First-principles data

Compound, Space group, Case, Functional, Remark, Result
MgCu5, #155, "(10-10) facet, 6.5 Å thick film", hybrid DFT (HSE06), -, calculated VBM–CBM gap 0.00 eV
Nb2VS6, #8, -, rVV10, -, energy relative to the composition-weighted average of NbS2 and VS2 in their R3m forms 6.858 meV atom⁻¹; ν (Hill average) 0.282
CaY4Rh5, #123, "(101) facet, 10.0 Å thick film", optB88-vdW, -, calculated VBM–CBM gap 0.00 eV
Ta2Nb2Ru, #139, "Ti at the Ta position, substituted fraction x = 1/10", DFT (r2SCAN), -, lattice constant a 3.207 Å; lattice parameter c 16.43 Å; mean distance between the dopant and its 14 nearest neighbours 2.977 Å; volume change per atom -0.445 %
La3Pt2In3, P-62m, "(10-10) surface, 6.7 Å film", optPBE-vdW, doubtful, density of states N(E) averaged over approximately E_F ± 0.2 eV 0.858 states/eV per atom
IrRh3, Pm-3m, "(111) surface, 10.9 Å film", DFT (PBEsol), -, vacuum work function 5.38 eV
Cs2TaBr2Cl2I2, #69, -, DFT (PBEsol), -, "maximum zone-centre phonon frequency ω_max of the modelled cell 299.6 cm-1; energy relative to the composition-weighted average of Cs2TaCl4I2 and Cs2TaBr4I2 in their I4/mmm forms 0.451 meV atom⁻¹; modulus of rigidity (Hill average) 6.29 GPa; E_Hill 15.84 GPa; ν (Hill average) 0.259; speed of sound (longitudinal, polycrystalline) 2.020 km/s"
Zr2N2O, #139, "(101) facet, 11.3 Å thick film", r2SCAN+D3(BJ)-ATM+SOC, -, electron affinity χ 2.63 eV
Sr2Ag2In, #15, "(010) facet, 12.2 Å thick film", DFT (PBEsol), -, density of states N(E) averaged over approximately E_F ± 0.2 eV 0.720 states/eV per atom
Ca3La4, #139, "(101) facet, 3.7 Å thick film", hybrid DFT (HSE06), "doubtful: the cells may differ in a second way, such as a distortion that only some of them made, so their differences needn't come from the stated change", density of states N(E) averaged over approximately E_F ± 0.2 eV 1.050 states/eV per atom
FeBi2F8, C2/m, -, DFT (r2SCAN), -, calculated VBM–CBM gap 0.98 eV
ZrMoO4, I41/amd, "(110) surface, 8.8 Å film", hybrid DFT (HSE06), -, ionization potential (IP) 4.92 eV
Pb4SnS4Se, #8, "(010) facet, 6.3 Å thick film", hybrid DFT (HSE06), -, "calculated direct gap E_g,dir 1.016 eV"
Zr3O, #167, -, MS-PBEl, -, density of states N(E) averaged over approximately E_F ± 0.4 eV 0.559 states/eV per atom
Sr2Ag2ZrS5, #12, "(010) facet, 5.8 Å thick film", DFT (r2SCAN), -, calculated VBM–CBM gap 0.38 eV
Hf4FePt, #124, "Os at the Fe position, substituted fraction x = 1/4", hybrid DFT (HSE06), -, substitution energy -1.97 eV
TiAlBr5Cl, #1, -, DFT (PBEsol), -, density of states N(E) averaged over approximately E_F ± 0.4 eV 0.441 states/eV per atom; spin polarization near the Fermi level 90.44 %; maximum local spin moment 0.817 μB
W2S3Te, #10, "atomically thin sheet, 3 layers thick", r2SCAN+D3(BJ), doubtful, ionization potential (IP) 4.39 eV
NbW, #227, "(111) facet, 14.8 Å thick film", DFT (r2SCAN), -, density of states N(E) averaged over approximately E_F ± 0.2 eV 0.786 states/eV per atom
Nb4AlC2As, #187, "neutral Al interstitial, periodic cell with 32 atoms", DFT (r2SCAN), -, density of states N(E) averaged over approximately E_F ± 0.4 eV 0.373 states/eV per atom
Sn4Ge11Si, #156, "neutral Ge-site vacancy (site 1 of 11), periodic cell with 48 atoms", DFT (PBEsol), -, density of states N(E) averaged over approximately E_F ± 0.4 eV 0.189 states/eV per atom
TaPd3, #59, "(100) facet, 11.3 Å thick film", hybrid DFT (HSE06), doubtful: it includes the strain energy of another functional's geometry, surface energy per unit area 1.85 J m⁻²
ScHfZr6, #187, "Ta at the Zr position (site 1 of 2), substituted fraction x = 1/18", hybrid DFT (HSE06), -, density of states N(E) averaged over approximately E_F ± 0.4 eV 0.592 states/eV per atom
Ag5Al3, #12, "(100) facet, 13.9 Å thick film", DFT (r2SCAN), -, vacuum work function 4.26 eV